Simulation summary

formula & space group & method & computed Eg^dir [eV] \\
\hline
triclinic ordered PtBr0.5Cl1.5 & P1 & r²SCAN+D4 & 1.39 \\
monoclinic LiCr5S8 & C2/m & r2SCAN & 0.90 \\
tetragonal BaCoMnS4 & I-4 & r2SCAN & 0.45 \\
AlNbO4 & P6422 & PBE & 4.93 \\